Simulation summary

tetragonal YSc6Os3 (P4/mmm, tetragonal); r2SCAN meta-GGA; formation energy from the elements -0.4 eV atom⁻¹
rhombohedral In2ZrBr6 (R-3, rhombohedral); r2SCAN+rVV10 with independent particles and HSE06's gap; ε∞ (IPA) 5.04; Vd 8.5; polarization-dependent absorption edge shift 0.11 eV; theoretical maximum solar cell efficiency for a film 500 nm thick 4.0 %; α(589 nm) 0.00 per μm
trigonal BiGeSbO6 (P312, trigonal); r2SCAN, averaged at 300 K; ⟨mh*⟩ 0.66 mₑ
rhombohedral NbCuB4 (R-3m, rhombohedral); r2SCAN meta-GGA; magnetic moment per atom 0.0 Bohr magnetons per atom